a regular Si atom (as a self-trapping site) near the interface of monoclinic HfO2(001) on amorphous SiO2, 0.6 Å into the amorphous SiO2 from interface 1, at a site bonded to 4 O; DFT-HSE06 (remark: one site in one model; includes a wider rearrangement of the stack; this method missed its lab check); thermodynamic transition level ε(0/-2) referenced to the valence band maximum of monoclinic HfO2: 5.21 eV; E_C(m-HfO2) − E(0/-2): 0.47 eV; thermodynamic charge-state transition energy (0/-2) measured from the valence band top of amorphous SiO2: 5.76 eV; conduction band minimum of amorphous SiO2 minus the (0/-2) charge transition level: 1.71 eV